{"formula": "C6H8Cl4N4Pd", "sg": "P2_1/c", "xc": "r2SCAN+rVV10", "enthalpy of formation [eV per atom]": -0.26}
{"formula": "Ca6N3Br2Cl", "sg": "P-3m1", "xc": "r2SCAN", "enthalpy of formation [eV per atom]": -1.70}
{"formula": "Ta3W", "sg": "R-3m", "xc": "r2SCAN", "enthalpy of formation [eV per atom]": -0.03}
{"formula": "Ag2CuSnTe4", "sg": "I-42m", "xc": "r2SCAN+rVV10", "enthalpy of formation [eV per atom]": -0.11}
{"formula": "K2MnGeCl6", "sg": "P-1", "xc": "r2SCAN+U+rVV10", "enthalpy of formation [eV per atom]": -1.66}
{"formula": "NiPt2Au", "sg": "P4/mmm", "xc": "r2SCAN", "enthalpy of formation [eV per atom]": -0.05}
{"formula": "VCo3Al2", "sg": "P4/mmm", "xc": "r2SCAN", "enthalpy of formation [eV per atom]": -0.41}
{"formula": "Sr3SiP4", "sg": "Pnma", "xc": "r2SCAN", "enthalpy of formation [eV per atom]": -1.03}
{"formula": "LaMnGe3", "sg": "I4mm", "xc": "r2SCAN", "enthalpy of formation [eV per atom]": -0.44}
{"formula": "Na3MnF7", "sg": "Cm", "xc": "r2SCAN+U", "enthalpy of formation [eV per atom]": -2.81}
{"formula": "YBr4", "sg": "C2/m", "xc": "r2SCAN+rVV10", "enthalpy of formation [eV per atom]": -1.65}
{"formula": "Na2CeMgTe4", "sg": "P2/m", "xc": "r2SCAN+rVV10", "enthalpy of formation [eV per atom]": -1.21}
{"formula": "La8AgAu2", "sg": "C2/m", "xc": "r2SCAN", "enthalpy of formation [eV per atom]": -0.38}
{"formula": "CaRh2B2N", "sg": "I4/mmm", "xc": "r2SCAN", "enthalpy of formation [eV per atom]": -0.89}
{"formula": "TlBiSeS", "sg": "R3m", "xc": "r2SCAN+rVV10", "enthalpy of formation [eV per atom]": -0.50}
{"formula": "Ag3PtF8", "sg": "C222", "xc": "r2SCAN", "enthalpy of formation [eV per atom]": -1.36}
{"formula": "C17H13F5N2O2", "sg": "P-1", "xc": "r2SCAN+rVV10", "enthalpy of formation [eV per atom]": -0.40}
{"formula": "K3GdCl6", "sg": "R-3", "xc": "r2SCAN+rVV10", "enthalpy of formation [eV per atom]": -2.46}
{"formula": "CsAc2AgS4", "sg": "Cmcm", "xc": "r2SCAN+rVV10", "enthalpy of formation [eV per atom]": -1.94}
{"formula": "Pd12CuGa3", "sg": "P4/mmm", "xc": "r2SCAN", "enthalpy of formation [eV per atom]": -0.35}
{"formula": "CaPdScO4", "sg": "C2/c", "xc": "r2SCAN", "enthalpy of formation [eV per atom]": -2.46}
{"formula": "La2Pt3ZnP4", "sg": "P-4m2", "xc": "r2SCAN", "enthalpy of formation [eV per atom]": -1.06}
{"formula": "SrMn2O4", "sg": "Pbcm", "xc": "r2SCAN+U", "enthalpy of formation [eV per atom]": -2.41}
{"formula": "CuC10N2H8Cl4", "sg": "P-1", "xc": "r2SCAN+rVV10", "enthalpy of formation [eV per atom]": -0.15}
{"formula": "Mg4CoSn", "sg": "Immm", "xc": "r2SCAN", "enthalpy of formation [eV per atom]": -0.05}
{"formula": "Rb2TiSb2", "sg": "Ibam", "xc": "r2SCAN+rVV10", "enthalpy of formation [eV per atom]": -0.57}
{"formula": "Ba7Pd2Ag2", "sg": "Imm2", "xc": "r2SCAN", "enthalpy of formation [eV per atom]": -0.28}
{"formula": "Tl3Bi2InS6", "sg": "C2/m", "xc": "r2SCAN+rVV10", "enthalpy of formation [eV per atom]": -0.56}
{"formula": "Rb2BeI4", "sg": "P2_1/m", "xc": "r2SCAN+rVV10", "enthalpy of formation [eV per atom]": -1.29}
{"formula": "Mg3Rh", "sg": "P6_3cm", "xc": "r2SCAN", "enthalpy of formation [eV per atom]": -0.34}
{"formula": "Zr4Co3Zn", "sg": "Pmm2", "xc": "r2SCAN", "enthalpy of formation [eV per atom]": -0.23}
{"formula": "LaAlSn", "sg": "P-6m2", "xc": "r2SCAN", "enthalpy of formation [eV per atom]": -0.68}